Computed values

The (0 0 1) surface of Zr₃Ga₃CsTe₃ in Immm was studied in r2SCAN+rVV10, where its surface energy σ equals 0.32 J/m².

The (01-15) surface of TiMgBiLaO₆ in R3 was studied in r²SCAN, where its surface energy σ equals 1.16 J/m².

Within r²SCAN, the (1 0 1) surface of CoLaSi₃ in I4mm (no spin) is found to have a surface energy σ of 1.43 J/m².

The (1 1 0) surface of Zn₂PtLi in F-43m was studied in r2SCAN+rVV10, where its surface energy σ equals 1.24 J/m².

The (1 1 0) surface of Ga₅ReTi₂ in P4/mmm was studied in r²SCAN, where its surface energy σ equals 1.50 J/m².

Within r²SCAN, the (01-18) surface of Os₂WNb₅ in R-3m is found to have a surface energy σ of 2.86 J/m².

The (10-11) surface of Pt₂B in R3m was studied in r²SCAN, where its surface energy σ equals 1.19 J/m².

Within r²SCAN, the (1 0 2) surface of GaTi₂Ge₃ in Pmma is found to have a surface energy σ of 1.40 J/m².

Within r²SCAN, the (0001) surface of Ta₂HfC in R-3m is found to have a surface energy σ of 2.35 J/m².

Within r²SCAN, the (40-3) surface of Ga5Al3SiO14 in Cm (remark: may be polar) is found to have a surface energy σ of 1.44 J/m².

The (1 1 0) surface of Pd₅Fe₃ in Cmmm was studied in r²SCAN, where its surface energy σ equals 1.83 J/m².

Within r²SCAN, the (0001) surface of CoAlO3 in P63/mmc (no spin) is found to have a surface energy σ of 1.93 J/m².

The (0 0 1) surface of GaHf₂Ge in Pmma was studied in r²SCAN, where its surface energy σ equals 1.18 J/m².

Within r²SCAN, the (011) surface of Cs14Ag7Bi6AuCl42 in P-1 is found to have a surface energy σ of 0.23 J/m².

The (011) surface of Sr2CaWO6 in P21/c was studied in r2SCAN+rVV10 (remark: perhaps lowered by a distortion), where its surface energy σ equals 1.38 J/m².

Within r²SCAN, the (1 1 -1) surface of NbSbO₅ in Cc (remark: may be polar) is found to have a surface energy σ of 1.22 J/m².

Within r²SCAN, the (201) surface of RhPd3In3Ga in P4/nmm is found to have a surface energy σ of 0.96 J/m².

Within r²SCAN, the (0 1 0) surface of CoWSi in Ama2 (no spin) is found to have a surface energy σ of 3.02 J/m².

The (021) surface of Ca3SnTe4 in Cmmm was studied in r²SCAN, where its surface energy σ equals 0.30 J/m².

Within r²SCAN, the (11-22) surface of Rh₅Ge₃ in P6₃/mcm is found to have a surface energy σ of 1.42 J/m².

The (1 0 0) surface of Ni₁₆Sc₆Ge₇ in Fm-3m was studied in r²SCAN, where its surface energy σ equals 1.86 J/m².

Within r2SCAN+rVV10, the (20-25) surface of SnCs₆O in R3m is found to have a surface energy σ of 0.18 J/m².

The (1 5 0) surface of ordered CuHg₀.₅Zn₂.₅AlTe₅ in C2 was studied in r2SCAN+rVV10, where its surface energy σ equals 0.48 J/m².

The (10-14) surface of SnCa₃O in R-3m was studied in r²SCAN (remark: may be polar), where its surface energy σ equals 1.00 J/m².